Task: estimate the RPBE//rev-vdW-DF2 result for H loss from adsorbed CH3CH2OH to give CH3CH2O* and H* on Ir(111) after preadsorption of 1.9 C5H5 per nm² (slab cell with a surface area of 1.61 nm²) (remark: the layer has a lower arrangement that the search missed; it binds differently on the clean surface; the clean surface's cell may differ in width).
Answer: energy of the transition state less that on the clean surface, both relative to the gas 0.24 eV

Q: What does rev-vdW-DF2 give for the surface reaction HCOOH(ads) + F(ads) → HCOO(ads) + HF(ads) on Rh(111) bearing 9.9 preadsorbed F per nm² (slab cell with a surface area of 1.01 nm²) (remark: this method missed its lab check on clean surfaces' barriers; only an estimate, as no saddle converged; the clean surface's value is doubtful; it binds differently on the clean surface)?
A: The energy of the transition state less that on the clean surface, both relative to the gas is 0.80 eV.